PBE0-D3(BJ)//ωB97X-D3(BJ) predicts that the bimolecular gas-phase exchange AlH2(CH3) + SiH4 → AlH3 + SiH3CH3 (remark: not checked against measurements) has an enthalpy of activation at 298 K (singlet pathway, from separated reactants) of 75.1 kJ mol⁻¹.
rev-vdW-DF2 gives atomic Al adsorbed on Al-terminated RuAl(100) precovered with 14.9 Al per nm² (supercell area of 1.07 nm²) (remark: the layer is metastable) a net adsorbate charge (Bader partitioning of the electron density) of 0.08 e, an adsorbate-induced work function change of 0.02 eV and a maximum harmonic vibrational wavenumber of the adsorbate of 209 cm⁻¹.
r2SCAN meta-GGA gives Sc on Al's site next to Si on Al's site in wurtzite AlN (space group P63mc) (in its lowest form at each charge) (remark: not checked against measurements) a relaxation volume in charge state 0 of 5.8 Å³, a slope of the defect formation energy versus biaxial strain in the (001) plane (tensile positive) for charge state 0 of -133 meV/%, a strain derivative of the defect formation energy for uniaxial stress along [100] (tensile strain positive), charge state 0, minimum over defect orientations of -54 meV/% and a strain derivative of the defect formation energy for uniaxial stress along [100] (tensile strain positive), charge state 0, maximum over defect orientations of -35 meV/%.
r2SCAN meta-GGA predicts that niobium trialuminide (NbAl3) (space group I4/mmm) (D0₂₂, [111] uniaxial-stress tension (transverse and shear stresses zero)) has a lateral strain ε_lat normal to the plane containing the load axis and [1-10] at 1% longitudinal tensile strain of -0.2 %, a lateral strain ε_lat normal to the plane containing the load axis and [1-10] at 2.5% longitudinal tensile strain of -0.5 %, a lateral strain ε_lat normal to the plane containing the load axis and [1-10] at 5% longitudinal tensile strain of -0.9 %, a lateral strain ε_lat normal to the plane containing the load axis and [1-10] at 7.5% longitudinal tensile strain of -1.4 %, a lateral strain ε_lat normal to the plane containing the load axis and [1-10] at 10% longitudinal tensile strain of -1.9 % and a lateral strain ε_lat normal to the plane containing the load axis and [1-10] at 12.5% longitudinal tensile strain of -2.4 %.
RPBE//rev-vdW-DF2 predicts that CHCHCHCHCH(ads) → CHCHCHCHC(ads) + H(ads) on the Pt(111) surface (remark: not checked against measurements) has a ΔE_rxn (species adsorbed separately) of -0.02 eV.
rev-vdW-DF2//r2SCAN+rVV10 predicts that the reaction La* + Cl* + H(Me2amd)(g) → La(Me2amd)* + HCl(g) (Me2amd = N,N'-dimethylacetamidinate) at a top La atom (originally bonded to 8 Cl) on LaCl3(10-10) (1.96 nm² cell) (remark: not checked against measurements) has a reaction energy of the ligand uptake step of 0.49 eV.
r2SCAN on HSE06 geometries gives S incorporated on the O sublattice complexed with Fe incorporated on the Ga sublattice in beta-gallium oxide (charge 0, spin 5/2, on the O site with 3 Ga at a mean 1.91 Å and the Ga site with 6 O at a mean 2.00 Å, about C1 symmetry, nucleus: O with 2 Ga at 1.84 Å and 1 Fe at 1.94 Å, 1.94 Å from the atom with the most spin) a quadrupolar coupling constant χ of oxygen-17 of 5.44 MHz and a spin-up minus spin-down electron count in the atom's Voronoi cell of 0.139 electrons.
r2SCAN meta-GGA gives (Mg, Hf) co-doped layered hexagonal Al0.75Sc0.25N with 8.33% Mg and 8.33% Hf on the cation sites, layers held flat (fully relaxed, single Al28Sc12Hf4Mg4N48 SQS) (remark: not checked against measurements) an a-axis lattice constant of 3.460 Å and a lattice constant c of 4.329 Å.
GGA-PBEsol predicts that the band of the antisymmetric N-H stretch of hydrogen-bonded NH2 bonded to Si (2 modes per cell) at the reacting site before the step N-H* + SiMe3(NMe2) → N-SiMe3* + HNMe2 on β-Si3N4(10-10) with 4.5 NH2 and 4.5 NH per nm² (1.3 nm² cell) (remark: such values missed their lab check in r2SCAN+rVV10) has a harmonic vibrational frequency (intensity-weighted average) of 3439 cm⁻¹.
r2SCAN + Kubo-Greenwood on PBEsol geometries gives randomly placed interstitial C atoms in TiSi (space group Pnma) (6.2 per 100 lattice sites, atoms at rest, averaged over directions) (remark: not checked against measurements; may be somewhat high, as the method gives the perfect crystal a resistivity too; the host has few or slow carriers, so it may be off severalfold; the interstitials may not be on their most stable site) a residual resistivity ρ0 of 133 μΩ cm and a specific residual resistivity of the defects ρ0/c of 21 μΩ cm per % of sites.
r2SCAN+rVV10 gives the reaction Sn-O + H2 → Sn-H + H-O of one molecule with one Sn-O bond in non-crystalline ZnSnO3 (for one 2.11 Å bond chosen for a low-energy transition state, attacked Sn bonded to 6 O, leaving O bonded to 1 Zn and 2 Sn at 116° and 133° to that bond) (remark: this method missed its lab check on reaction energies; a learned potential made the glass; other bonds change too; the search is unsure in glasses with a metal; reducing the cations instead may be far more favourable; the molecule falls apart with no barrier; includes a lasting rearrangement of the glass) a Gibbs free energy of reaction at 25 °C with each gas at 1 bar of 0.89 eV, a Gibbs free energy of reaction at 400 °C with each gas at 1 bar of 1.40 eV and a Gibbs free energy of reaction at 900 °C with each gas at 1 bar of 2.09 eV.
HSE06 hybrid DFT predicts that the Ru interstitial in Ge4Se3S (space group P-1) (ordered compound, μi set to the pure elements) (remark: a lower state may be missing; a hybrid suits this metal reservoir poorly; not checked against measurements) has a formation energy at the VBM for charge state -2 of 2.53 eV.